When BaSrTiO4 (I4mm) is calculated with r²SCAN, the average electron effective mass is 0.71 m0.
We ran r²SCAN+rVV10 on Cs2AgBi (Cmcm) and found that its average electron effective mass is 0.25 m0.
When Ti2Pd2GaBi (I-42d) is calculated with r²SCAN, the average electron effective mass is 1.00 m0.
When SrCa3Sn4O12 (Pm) is calculated with r²SCAN, the average electron effective mass is 0.41 m0.
We ran r²SCAN+rVV10 on Na2BeGeCl6 (R3) and found that its average electron effective mass is 1.70 m0.
When KBeGaCl4 (P21/m) is calculated with r²SCAN+rVV10, the average electron effective mass is 1.70 m0.
We ran r²SCAN+U on Sr2YCu2MnO7 (Ima2) and found that its average electron effective mass is 1.00 m0.
When Cs2NbSeBr5 (I4mm) is calculated with r²SCAN+rVV10, the average electron effective mass is 1.80 m0.